compound; symmetry; theory; result
TlMnP3O9; Pnma; DFT-r2SCAN; "largest atomic magnetic moment 4.22 μB; magnetic polarization J 0.00 T; magnetic energy difference ΔE = E_other − EFM (lowest-energy other order) -1 meV per magnetic atom"
Cs3CuO4 (cesium copper oxide); I-42m; DFT-r2SCAN; V/N 23.8 Å3/atom
olivine-type Ca2SiS4; -; r2SCANh; computed band-gap energy 4.22 eV
CsRb2OCl; I4/mcm; DFT-PBEsol; ρ 3.72 g/cc